## Mg2ZrNi4Ge in P4/mmm
MACE-MPA-0 (machine-learned potential) results
remark: without LO-TO splitting
maximum zone-center phonon frequency (no LO-TO splitting): 307 1/cm

## monoclinic Mg-La-Au-Ag compound Mg4La2AuAg in Pm, #6
MS-PBEl results
remark: doubtful: it includes the strain energy of another functional's geometry
E_f: -0.43 eV/atom

## trigonal magnesium cadmium zinc oxide MgCdZn4O6 in P3m1, #156
evGW@r2SCAN results
computed lowest direct band-gap energy E_dir: 2.163 eV

## tetragonal hafnium rhodium copper silicide HfRh4Cu2Si in P4/mmm, #123
hybrid DFT (HSE06) results
average volume per atom: 13.6 Å^3/atom

## tetragonal titanium tantalum germanide TiTa2Ge2 in P4/mbm, #127
WC results
remark: doubtful: it includes the strain energy of another functional's geometry
E_f: -0.45 eV/atom

## monoclinic YAgSSe in P21, #4, under 6 GPa pressure
DFT (r2SCAN) results
average volume per atom: 21.4 Å^3/atom

## MgSnF6 in R-3
SevenNet-0 (machine-learned potential) results
incompressibility: 18 GPa

## Sr2Ti2As2OF2 in I4/mmm
DFT (PBEsol) results
D(E) averaged from about 0.2 eV below to about 0.2 eV above E_F: 0.415 states/eV per atom

## rhombohedral sodium tin phosphide Na4SnP2 in R-3m, #166
DFT-LDA results
remark: doubtful: it includes the strain energy of another functional's geometry
E_f: -0.18 eV/atom

## Ge3Si in C2/m, +1.5% uniaxial strain along [100]
MACE-MPA-0 (machine-learned potential) results
average volume per atom: 22.7 Å^3/atom

## tetragonal Ti-Zn-Tl compound Ti5ZnTl2 in I4/mmm, #139
hybrid DFT (HSE06) results
D(E) averaged from about 0.2 eV below to about 0.2 eV above E_F: 0.594 states/eV per atom

## CH3N3O2Se in P-1, +1.6% biaxial strain in the (010) plane, other dimensions held
HSE06+D3 results
mean NN distance: 1.267 Å
shortest C–neighbor distance in the first coordination shell: 1.088 Å
longest C bond length in the first coordination shell: 1.090 Å

## trigonal Eu2O2Se in P-3m1, #164
DFT (PBEsol) results
average volume per atom: 18.0 Å^3/atom

## Cd2Zn3Se5 in I-4m2, +2.4% biaxial strain in the (001) plane
DFT (r2SCAN) results
electron effective mass m*: 0.11 m_e

## tetragonal Ru-Rh-Co-Al compound RuRhCo2Al4 in I4/mmm, #139
hybrid DFT (HSE06) results
computed E_gap: 0.00 eV

## rhombohedral magnesium molybdenum indium oxide Mg2MoInO6 in R3, #146, biaxial ε_∥ = -1%, (0001) plane
DFT (r2SCAN) results
maximum local spin moment: 0.852 Bohr magnetons
strain energy: 2.529 meV/atom
direction-averaged in-plane stress σ_ip (positive for tension): -3.419 GPa

## trigonal cadmium tin oxide Cd2SnO3 in P-3m1, #164
MACE-MPA-0 (machine-learned potential) results
E_f: -1.08 eV/atom

## rhombohedral PtN2O2 in R-3m, #166, +1.2% [1-100] uniaxial strain
r2SCAN+D3(BJ) results
optical transition energy (median): 5.311 eV
strain energy: 1.074 meV/atom
longitudinal stress in uniaxial tension (+) or compression (−): 2.343 GPa

## cubic Pa-Ru-In compound PaRu2In in Fm-3m, #225, ε_biax = +1.6% in the (001) plane, all other strains zero
DFT (PBEsol) results
strain energy: 10.94 meV/atom
direction-averaged in-plane stress σ_ip (positive for tension): 5.966 GPa

## TaNb4Ru5 in P2/m, at 2.5 GPa
revTPSS results
computed E_gap: 0.00 eV

## monoclinic strontium iron niobate (Sr2FeNbO6) in C2/m, #12, +2.4% [010] uniaxial strain
DFT (r2SCAN) results
remark: not the ground state
average volume per atom: 12.7 Å^3/atom

## rhombohedral ordered Ba0.5Ca1.5Rh3Cu in R3m, #160, cell parameters taken from BaCa3Pt6Cu2
hybrid DFT (HSE06) results
computed E_gap: 0.00 eV

## orthorhombic InBSbAs in Pmm2, #25
hybrid DFT (HSE06) results
computed E_gap: 0.00 eV

## orthorhombic gold aluminum oxide AuAlO2 in Pna21, #33, cell parameters taken from AgAlO2
hybrid DFT (HSE06) results
mean NN distance: 1.866 Å
Au-site bond length averaged over the 4 nearest neighbours: 2.495 Å

## Ga2TeSe in P63mc, -0.8% biaxial strain in the (0001) plane
rev-vdW-DF2 results
remark: without LO-TO splitting
maximum zone-center phonon frequency (no LO-TO splitting): 285 1/cm

## CoAg2Al2 in Imm2
PET-OMat-S (machine-learned potential) results
remark: without LO-TO splitting
maximum zone-center phonon frequency (no LO-TO splitting): 338 1/cm

## MnPd2In in Fm-3m, +3% biaxial strain in the (001) plane, other dimensions held
LDA (VWN) results
magnetization M: 1.06 μ_B/atom

## triclinic Ag2CuPO4 in P1, #1
DFT (r2SCAN) results
average volume per atom: 12.7 Å^3/atom

## rhombohedral vanadium aluminum carbide V5Al2C3 in R-3m, #166
HSE12s results
computed E_gap: 0.00 eV

## monoclinic InSeS in P21/c, #14
hybrid DFT (HSE06) results
average volume per atom: 26.6 Å^3/atom

## triclinic C18H12Br4 in P-1, #2, under 2 GPa pressure
HSE06+D3(BJ) results
computed E_gap: 1.84 eV

## tetragonal plutonium diselenide (PuSe2) in P4/nmm, #129, ε_biax = +1.5% in the (001) plane, all other strains zero
DFT (r2SCAN) results
computed E_gap: 0.00 eV